Calculated properties

Task: estimate the LDA result for Na2YBiTe2Se2 in P2/m (remark: doubtful: it includes the strain energy of another functional's geometry).
Answer: energy relative to the composition-weighted average of Na$_{2}$YBiSe$_{4}$ and Na$_{2}$YBiTe$_{4}$ in their P2/m forms 16.91 meV/atom